DFT results

crystal & symmetry & system & functional & remark & surface energy per unit area [J m-2] \\
\hline
lithium peroxide (LiO) & Pnma & (001)-oriented surface, film thickness 15.4 Å & HSE06 & - & 0.91 \\
Zn$_2$Ga$_2$Al$_3$(100) slab & C2/m & film thickness 17.1 Å & BLYP & doubtful: it includes the strain energy of another functional's geometry & 0.27 \\
Mg3YSc3 & P63/m & (0001) surface, 10.5 Å film & LDA & doubtful: it includes the strain energy of another functional's geometry & 1.10 \\
LaIr$_2$Al$_2$(100) slab & P4/nmm & film thickness 6.4 Å & HSE06 & doubtful: it includes the strain energy of another functional's geometry & 1.67 \\
Zn$_3$S$_2$Te(010) slab & Imm2 & film thickness 11.9 Å & PBEsol & - & 0.52 \\
Ca$_3$Mg$_4$(001) slab & I4/mmm & film thickness 14.7 Å & PBEsol & - & 0.53 \\
SrCo$_2$Ga$_2$(100) slab & P4/nmm & film thickness 4.2 Å & HSE06 & doubtful: it includes the strain energy of another functional's geometry & 0.19 \\
ordered Hf$_{1.5}$Zr$_{0.5}$Rh(110) slab & P4/mmm & film thickness 4.6 Å & PBEsol & - & 1.75 \\
SrCrF6 & R-3m & (11-20) surface, 10.7 Å film & PBEsol & - & 0.16 \\
Ag$_2$S$_3$(100) slab & Fdd2 & film thickness 9.0 Å & LDA & doubtful: it includes the strain energy of another functional's geometry & 0.42 \\
PtAu$_2$(10$\bar{1}$0) slab & P$\bar{3}$m1 & film thickness 12.2 Å & PET-OMat-S (machine-learned potential) & - & 1.04 \\
YScCS(11$\bar{2}$0) slab & R3m & film thickness 7.1 Å & PBEsol & - & 1.67 \\